Simulation summary

Task: estimate the r²SCAN+rVV10 result for the (101) Sb2F7 surface [P21/m] (F-terminated, with 3 F beneath, from the bulk band edges).
Answer: electron affinity 4.01 eV

Task: estimate the DFT (r2SCAN) result for the (001) surface of Ba2LaCu3O7 [Pmmm] (ending in Cu over 2 O and, on the other side, ending in Ba over O).
Answer: mean surface energy 0.86 J/m² and mean tensile surface stress averaged over directions 1.8 N/m

Q: What does r²SCAN+rVV10 give for the (0001) KBiSe2 surface [R-3m] (terminated by a half-occupied layer of K, with Se beneath)?
A: The outer atoms move out from slab middle (K) is -0.37 Å.

Task: estimate the r²SCAN with HSE06 band edges result for Li(Sr) in Sr2ZnO3 [Pnma] (multiplicity 4, Wyckoff letter c, fractional position 0.22, 0.25, 0.95) (remark: further charges may be stable).
Answer: emission width at 300 K (electron capture at charge 0) 0.55 eV

Task: estimate the r²SCAN with HSE06 band edges result for Al(Si) in SiO2 [I-42d] (remark: further charges may be stable).
Answer: transition level above valence band (0/-1) 2.98 eV and transition level below conduction band (0/-1) 4.73 eV

Task: estimate the DFT (r2SCAN) result for a dilute Ru solute in δ-TaN [Fm-3m] (remark: it replaces Ta).
Answer: heat of solution at saturation 2.51 eV and change of volume -0.9 Å³ per solute atom

Task: estimate the DFT (r2SCAN) result for the (100) Sr3AlO4F surface [I4/mcm] (Sr-terminated, with 2 O beneath) (remark: The ionisation energy lies outside the usual range, so it may be wrong; The electron affinity lies outside the usual range, so it may be wrong).
Answer: surface energy 1.14 J/m²

Q: What does DFT (r2SCAN) give for the (010) NiUSe3 surface [Pnma] (terminated by a half-occupied layer of Ni, with Se beneath)?
A: The tensile surface stress averaged over directions is 1.5 N/m.